Q: What does r2SCAN give for the neutral B vacancy (site 3 of 3) in congolite (Fe-Cl boracite) (48-atom host supercell)?
A: The avg. 1NN radial relaxation around the defect (+ outward, − inward) is 0.251 Å and the maximum change in position of a host atom is 0.279 Å.

Task: estimate the r2SCAN result for the neutral Cu vacancy (site 3 of 4) in Cu8Mg3Y in P1 (36-atom host supercell).
Answer: avg. 1NN radial relaxation around the defect (+ outward, − inward) 0.005 Å and maximum change in position of a host atom 0.103 Å

Q: What does r2SCAN give for a neutral Al vacancy (next to 2 As and 2 Sb) in In3Al2AsSb4 in Imm2 (30-atom cell)?
A: The avg. 1NN radial relaxation around the defect (+ outward, − inward) is -0.034 Å and the maximum change in position of a host atom is 0.201 Å.

Q: What does r2SCAN give for the neutral Ca vacancy (site 3 of 3) in Ca5Mg4Y in P4/mmm (40-atom host supercell)?
A: The avg. 1NN radial relaxation around the defect (+ outward, − inward) is -0.212 Å and the maximum change in position of a host atom is 0.572 Å.

Q: What does r2SCAN give for the neutral Au vacancy (site 3 of 3) in AgAu3Sr2 in Cm (24-atom host supercell)?
A: The avg. 1NN radial relaxation around the defect (+ outward, − inward) is -0.006 Å and the maximum change in position of a host atom is 0.089 Å.

Task: estimate the r2SCAN result for a neutral Au vacancy (3-fold site) in Au4InP10 in R3m (30-atom cell).
Answer: avg. 1NN radial relaxation around the defect (+ outward, − inward) -0.086 Å and maximum change in position of a host atom 0.404 Å

Q: What does r²SCAN+D3(BJ) give for a neutral Se vacancy (site 2 of 2) in HfSn3S6Se2 in Pm (24-atom cell)?
A: The avg. 1NN radial relaxation around the defect (+ outward, − inward) is 0.025 Å and the maximum change in position of a host atom is 0.522 Å.

Q: What does r2SCAN give for the neutral Fe vacancy in monoclinic trisodium hexafluoroferrate (40-atom host supercell)?
A: The avg. 1NN radial relaxation around the defect (+ outward, − inward) is 0.259 Å and the maximum change in position of a host atom is 1.166 Å.

Q: What does r2SCAN give for a neutral Ag-on-Al antisite in Ag6Al in R-3 (28-atom cell)?
A: The avg. 1NN radial relaxation around the defect (+ outward, − inward) is 0.025 Å and the maximum change in position of a host atom is 0.030 Å.

Q: What does r2SCAN give for neutral W on the Ta site in Ta3W5 in Im-3m (32-atom host supercell)?
A: The avg. 1NN radial relaxation around the defect (+ outward, − inward) is -0.021 Å and the maximum change in position of a host atom is 0.021 Å.

Task: estimate the r2SCAN result for a neutral Ir vacancy in LaIr3Zn2 in P6/mmm (36-atom cell).
Answer: avg. 1NN radial relaxation around the defect (+ outward, − inward) -0.007 Å and maximum change in position of a host atom 0.109 Å

Task: estimate the r2SCAN result for neutral Zn on the Mg site (site 1 of 2) in CdMg4O6Zn in C2/m (24-atom host supercell).
Answer: avg. 1NN radial relaxation around the defect (+ outward, − inward) 0.021 Å and maximum change in position of a host atom 0.029 Å